* the reaction CH3N(CH2)CH3* → CH3N(CH)CH3* + H* on Cu(111): harmonic transition-state theory on r2SCAN+rVV10//rev-vdW-DF2 (remark: the same calculation in rev-vdW-DF2 missed its lab check on barriers) log10 of the forward rate constant in s⁻¹ (200 °C) 4.4, log10 of the forward rate constant in s⁻¹ (300 °C) 6.0, log10 of the forward rate constant in s⁻¹ (400 °C) 7.1, log10 of the backward rate constant in s⁻¹ (300 °C, per site at unit coverages) 7.7
* Si-terminated IrSi(011) slab with Zn substituted at one Si site 4.5 Å below the surface, lattice parameters b < a < c: RPBE on rescaled rev-vdW-DF2 geometries (remark: the same calculation in rev-vdW-DF2 missed its lab check on pure metals) substitution energy (Zn taken from solid Zn, Si returned to solid Si) 1.73 eV
* amorphous HfO2 on an amorphous In3GaZn2O8 substrate, O atom (bonded to 1 Ga at 1.91 Å, 1 In at 2.16 Å and 1 Hf at 2.27 Å; 2.9 Å from the defect's centre; 2.1 Å into the amorphous In3GaZn2O8 from the interface) at N on O's site with added H (charge 0; 2.4 Å into the amorphous In3GaZn2O8 from the interface) in a stack: HSE06 ΔSCF (remark: atoms' shifts narrowly missed their lab check; one small model of the interface; a lower structure may be missing) core-level O 1s binding-energy shift (relative to the same atom without the defect) 0.03 eV
* perovskite BaTiO3 with 2 Hf for Ti in 8 formula units, one quasi-random cell, stress-free, space group Cm, pseudocubic axes a ≤ b ≤ c, single domain at 0 K and fixed strain: r2SCAN+rVV10 with PBEsol's Born charges and ε∞ (remark: this method missed its lab check; the cell is polar, so this may be a frozen ferroelectric's response) mean static permittivity 38.3, static permittivity along a 44.7, static permittivity along b 44.7, static permittivity along c 25.7
* gaseous C2F5⁺, singlet, cation of: pentafluoroethyl radical: ωB97X-D3(BJ) shortest C-F bond length 1.236 Å, longest C-F bond length 1.315 Å, C-C distance 1.594 Å
* 1T-HfS2, tin-for-hafnium substitution (SnHf): DD-RSH-CAM transition level above valence band (0/-1) 1.72 eV, transition level below conduction band (0/-1) 0.33 eV
* reaction Ru(C2H5)Cp(CO)2* → RuCp(CO)2* + C2H5* on Ru(0001) precovered with 3.8 NH per nm², 1.59 nm² surface supercell: harmonic transition-state theory on r2SCAN+rVV10//rev-vdW-DF2 (remark: the same calculation in rev-vdW-DF2 missed its lab check on clean surfaces' barriers; may be too fast, as any rise to the separated fragments isn't counted) log10 of the forward rate constant in s⁻¹ (200 °C) 7.1, log10 of the forward rate constant in s⁻¹ (300 °C) 8.3, log10 of the forward rate constant in s⁻¹ (400 °C) 9.1, log10 of the reaction probability per collision from the gas (300 °C, if the layer doesn't block it) 0.0
* gas-phase addition pathway from VOCl3 + NH3 to V(NH2)(OH)Cl3: transition-state theory with Eckart tunneling on ωB97M-V//ωB97X-D3(BJ) (remark: not checked against measurements; may be far slower at low pressure) log10 of the rate constant in cm³ molecule⁻¹ s⁻¹ (100 °C, high-pressure limit) -38.1, log10 of the rate constant in cm³ molecule⁻¹ s⁻¹ (200 °C, high-pressure limit) -33.0, log10 of the rate constant in cm³ molecule⁻¹ s⁻¹ (300 °C, high-pressure limit) -29.6, log10 of the rate constant in cm³ molecule⁻¹ s⁻¹ (400 °C, high-pressure limit) -27.1